Computed values

[r2SCAN+rVV10] amorphous Si2N2O with 1.7 NH2, 3.4 OH and 3.4 NH per nm², etch step (*NH)(*O)SiF2 + HF(g) + H2O(g) → (*NH)SiF3 + *OH + H2O(g) (HF breaking the Si-O back bond, with H2O as the proton's relay; once the site has reacted with 1 HF), at the Si that starts bonded to F at 1.58, F at 1.60, O at 1.62 and N at 1.68 Å, whose 1.62 Å bond breaks, 1.18 nm² cell (remark: not checked against measurements; a better way to the gas may need less; its edge-sharing tetrahedra may be unusually reactive; one patch of a glass that a learned potential made; one site of one small amorphous model; the surface is metastable, as it has a lower form): desorption energy E_des of the volatile product = 0.60 eV
[rev-vdW-DF2//r2SCAN+rVV10] clean IrO2(110) slab, etch step *OH + *OH → *O + H2O(g) (H2O forming from OH and a neighbouring OH; once the site has reacted with 2 HBr), 1.20 nm² supercell (remark: not checked against measurements; a better way to the gas may need less; a structure isn't fully relaxed; its electronic state is in doubt): ΔE_des of the gaseous product = 1.87 eV